DFT results

We ran G0W0@r²SCAN, before the exciton on tetragonal potassium azide (I4/mcm, #140) and found that its calculated band gap by G0W0, before the exciton is 7.83 eV.

We ran G0W0@r²SCAN, before the exciton on RbCaAs (P4/nmm) and found that its calculated band gap by G0W0, before the exciton is 2.50 eV.

We ran G0W0@r²SCAN, before the exciton on BaB2O4 (R3c) and found that its calculated band gap by G0W0, before the exciton is 7.89 eV.

We ran G0W0@r²SCAN, before the exciton on SrB2O3F2 (P31m) and found that its calculated band gap by G0W0, before the exciton is 10.83 eV.

When LBO (LBO) is calculated with G0W0@r²SCAN, before the exciton, the calculated band gap by G0W0, before the exciton is 10.01 eV.

When RbTaCl₆ (C2/c, #15) is calculated with G0W0@r²SCAN, before the exciton, the calculated band gap by G0W0, before the exciton is 5.13 eV.

We ran G0W0@r²SCAN, before the exciton on BaSrHg2O4 (R-3m) and found that its calculated band gap by G0W0, before the exciton is 4.63 eV.

When Sc(SO4)Br (P4/nmm) is calculated with G0W0@r²SCAN, before the exciton, the calculated band gap by G0W0, before the exciton is 6.89 eV.

We ran G0W0@r²SCAN, before the exciton on palmierite-type Ba₃Nb₂O₈ and found that its calculated band gap by G0W0, before the exciton is 6.63 eV.

When CdSnSeCl2 (Cmcm) is calculated with G0W0@r²SCAN, before the exciton, the calculated band gap by G0W0, before the exciton is 3.61 eV.

When vacancy-ordered double perovskite Rb2SnBr6 (Fm-3m) is calculated with G0W0@r²SCAN, before the exciton, the calculated band gap by G0W0, before the exciton is 3.51 eV.

We ran G0W0@r²SCAN, before the exciton on RbCl (Pm-3m) and found that its calculated band gap by G0W0, before the exciton is 8.32 eV.

We ran G0W0@r²SCAN, before the exciton on barite-type strontium sulphate and found that its calculated band gap by G0W0, before the exciton is 9.64 eV.

When monoclinic Li2ZrO3 (C2/c) is calculated with G0W0@r²SCAN, before the exciton, the calculated band gap by G0W0, before the exciton is 6.31 eV.

When NaBaH₃ (I4/mcm, #140) is calculated with G0W0@r²SCAN, before the exciton, the calculated band gap by G0W0, before the exciton is 4.37 eV.

We ran G0W0@r²SCAN, before the exciton on quartz-type BPO4 (P3121) and found that its calculated band gap by G0W0, before the exciton is 11.07 eV.

We ran G0W0@r²SCAN, before the exciton on NaMg₂PS (P3m1, #156) and found that its calculated band gap by G0W0, before the exciton is 2.83 eV.

When KAlSi₂S₆ (P1, #1) is calculated with G0W0@r²SCAN, before the exciton, the calculated band gap by G0W0, before the exciton is 5.00 eV.

When Ba₂HfZrO₆ (Fm3̄m, #225) is calculated with G0W0@r²SCAN, before the exciton, the calculated band gap by G0W0, before the exciton is 5.40 eV.

We ran G0W0@r²SCAN, before the exciton on rock-salt baria (Fm3̄m, #225) and found that its calculated band gap by G0W0, before the exciton is 3.84 eV.

When Ruddlesden-Popper distrontium titanate is calculated with G0W0@r²SCAN, before the exciton, the calculated band gap by G0W0, before the exciton is 4.01 eV.

When NaAlS2 (I-42d) is calculated with G0W0@r²SCAN, before the exciton, the calculated band gap by G0W0, before the exciton is 5.74 eV.

We ran G0W0@r²SCAN, before the exciton on YH₂Cl (P2₁/m, #11) and found that its calculated band gap by G0W0, before the exciton is 5.04 eV.

When CsNaBr2 (P4/mmm) is calculated with G0W0@r²SCAN, before the exciton, the calculated band gap by G0W0, before the exciton is 6.31 eV.